SOGGA predicts that Co4Zr3Mg (space group C2/m) has a net magnetization of 0.27 μB/atom.
r2SCAN+SOC predicts that Bi substituting for Sn (5-fold site) in LaNiAuSn2 (space group Cmme) (1 in 12) has an average DOS within approximately ±0.4 eV of the Fermi level of 0.395 states/eV per atom.
r²SCAN predicts that Ir4YGe6 (space group I-42m) has a mean atomic volume of 17.8 Å³/atom.
GGA-PBEsol gives the (001) surface of Cu2ZrSSeTe (space group C2/m) (7.0 Å film) a surface energy γ of 0.42 J m⁻².
HISS gives Au substituting for Ru in WRuNi2 (space group I-4m2) (1 in 8) an average DOS within approximately ±0.4 eV of the Fermi level of 0.438 states/eV per atom.
HSE predicts that the (10-11) surface of IrCo (space group R-3m) (6.8 Å film) (remark: doubtful: the cells may be in different spin or electronic states, so their differences needn't come from the stated change) has an average DOS within approximately ±0.2 eV of the Fermi level of 0.431 states/eV per atom, an electron spin polarization in an energy window around EF of -0.93 % and a maximum local spin moment of 2.239 μB.
GGA-PBEsol predicts that Li2CaAg2As2 (space group R-3m) has an average DOS within approximately ±0.2 eV of the Fermi level of 0.136 states/eV per atom, a Voigt–Reuss–Hill shear modulus of 31.21 GPa, a Young's modulus (Voigt–Reuss–Hill average) of 79.24 GPa, a C11 of 133.8 GPa, a C12 of 54.84 GPa and a C13 of 18.99 GPa.
HSEsol gives the (101) surface of V5Si3 (space group I4/mcm) (6.3 Å film) (remark: doubtful: it includes the strain energy of another functional's geometry) a surface energy γ of 2.74 J m⁻².
GGA-PBEsol predicts that neutral V_{Co} in AlCoIrTi (space group P4mm) (cell size N_atoms = 32) has an average DOS within approximately ±0.4 eV of the Fermi level of 0.722 states/eV per atom, an electron spin polarization in an energy window around EF of 4.89 %, a total spin magnetic moment of the cell of 1.024 μB and a maximum local spin moment of 0.477 μB.
HSE gives Rh_{Ca} in Al2CaO4 (space group P21/m) (1 of 4 replaced) an energy of substitution of 6.81 eV.
PET-MAD-S 1.6+D3(BJ) (machine-learned potential) gives ZrS3 (space group P21/m) a Voigt–Reuss–Hill shear modulus of 25.39 GPa, a Young's modulus (Voigt–Reuss–Hill average) of 62.24 GPa and a VRH Poisson's ratio of 0.226.
HSE12 gives the (010) surface of In5As2Sb3 (space group Cm) (4.5 Å film) (remark: doubtful: it includes the strain energy of another functional's geometry) a surface energy γ of 0.38 J m⁻².
r²SCAN gives the (010) face of Sn2Ni2Sr2N (space group C2/m) (4.2 Å slab) an average DOS within approximately ±0.2 eV of the Fermi level of 0.653 states/eV per atom.
r2SCAN+D3(BJ) gives ScBiSb2Se6 (space group Cm) a formation energy from the elements of -0.73 eV atom⁻¹.
HSE gives the (110) face of In5NiRh4 (space group P4/mmm) (6.6 Å slab) (remark: doubtful: it includes the strain energy of another functional's geometry) a surface energy γ of 1.25 J m⁻².
HSE gives the (001) face of AgSbS2 (space group P2/c) (10.8 Å slab) a surface energy γ of 0.08 J m⁻².
HSE predicts that BaLaAu4 (space group P6/mmm) has a theoretical E_gap of 0.00 eV.
HISS gives the (11-20) face of Al2InPSb2 (space group P3m1) (8.5 Å slab) (remark: doubtful: this k-mesh is coarse for a metal) an EA of 3.90 eV.
r²SCAN gives CsHgBrICl (space group P21/m) a hole conductivity effective mass (directional harmonic mean) of 1.577 m_e.
r2SCAN-L gives Ba5Zn6 (space group P-6m2) (remark: doubtful: it includes the strain energy of another functional's geometry) a formation energy from the elements of -0.18 eV atom⁻¹.
r²SCAN predicts that the (100) face of Pt2Co (space group I4/mmm) (4.0 Å slab) has a net magnetization of 1.09 μB/atom.
SevenNet-l3i5 (machine-learned potential) predicts that Mg4Ca5Sr (space group P4/mmm) has a Voigt–Reuss–Hill shear modulus of 8.60 GPa, a Young's modulus (Voigt–Reuss–Hill average) of 22.64 GPa, a C11 of 27.45 GPa, a C12 of 16.34 GPa, a C13 of 18.22 GPa and a C33 of 25.22 GPa.
SevenNet-l3i5 (machine-learned potential) gives Rh5Cr (space group Cmmm) a Voigt–Reuss–Hill shear modulus of 100.8 GPa, a Young's modulus (Voigt–Reuss–Hill average) of 267.9 GPa, a VRH Poisson's ratio of 0.328, a polycrystalline longitudinal sound velocity of 5.918 km/s, a transverse acoustic velocity vT in polycrystalline form of 2.991 km/s and a Debye temperature from elastic constants of 415.1 K.
r²SCAN predicts that In_{Si} in Ni2La2GeSi (space group P4mm) (1 of 4 replaced) has an energy of substitution of 0.82 eV.
HSE predicts that SnPdY (space group P-62m) has a C33 of 126.6 GPa, a C44 of 61.45 GPa and a VRH Poisson's ratio of 0.297.
r²SCAN gives a neutral Y-on-Tl antisite (site 1 of 2) in YTl2GaI6 (space group R3) (30-atom cell) a total spin magnetic moment of the cell of 2 μB and a maximum local spin moment of 0.411 μB.
GGA-PBEsol predicts that Li3AcAs2 (space group C2/m) has a mean atomic volume of 19.9 Å³/atom.
PBEsol+D3 gives K2LiSb (space group Cmcm) (remark: doubtful: it includes the strain energy of another functional's geometry) a formation energy from the elements of -0.52 eV atom⁻¹.
DFT-LDA predicts that neutral Te_{i} in Zn3HgCdTe5 (space group P1) (30-atom supercell, elemental reference states) (remark: doubtful: it includes the strain energy of another functional's geometry) has an E_form of 1.66 eV.
vdW-DF-cx gives Si_{Bi} in BiZnSrF (space group P4/nmm) (1 of 8 replaced) an energy of substitution of 0.08 eV.
r²SCAN predicts that Zn_{Al} in B2 AlNi (space group Pm-3m) (doped with 25% zinc) has an a-axis lattice constant of 2.860 angstrom, a ⟨dNN⟩ (dopant site, 8-fold coordination) of 2.477 angstrom and a relative change in mean atomic volume of -0.065 %.
GGA-PBEsol predicts that Ag2PdY3 (space group P-3m1) has a lowest zone-center optical phonon frequency (negative if imaginary) of 42.37 cm-1.